| Crystal | Space group | Functional | Remark | Energy of mixing from BaHAt and BaHCl in the P4/nmm structure [meV/atom] |
|---|---|---|---|---|
| Ba4H4At3Cl | I4mm | HSE06 | doubtful: it includes the strain energy of another functional's geometry | 20.39 |